DFT results

r²SCAN predicts that NiRhPt2 in I4/mmm has a site moments (Ni) of 0.98 μB, a site moments (Rh) of 0.91 μB and a site moments (Pt) of 0.37 μB.